According to ωB97M-V//ωB97X-D3(BJ), the gas-phase dissociative ionization e⁻ + Hf(GeH3)(NMe2)3 → Hf(NMe2)3⁺ + GeH3 + 2 e⁻ (remark: not checked against measurements) has a thermochemical threshold energy at 0 K of 8.42 eV.

At the CCSD(T)//ωB97X-D3(BJ) level, the gas-phase ion-pair formation e⁻ + BCl2(OSiMe3) → BCl(OSiMe3)⁺ + Cl⁻ + e⁻ (remark: not checked against measurements) shows a thermochemical threshold energy at 0 K of 7.54 eV.

At the r²SCAN-D4//ωB97X-D3(BJ) level, the gas-phase ion-pair formation e⁻ + Ta(CH2SiMe3)Cl4 → TaCl4⁻ + CH2SiMe3⁺ (rearranged) + e⁻ (remark: not checked against measurements; a ground state's spin is unsure) shows a thermochemical threshold energy at 0 K of 7.36 eV.

According to PBE0-D3(BJ)//ωB97X-D3(BJ), the gas-phase dissociative ionization e⁻ + TeH(NEt2) → Te(NEt2) + H⁺ + 2 e⁻ (remark: not checked against measurements) has a thermochemical threshold energy at 0 K of 16.04 eV.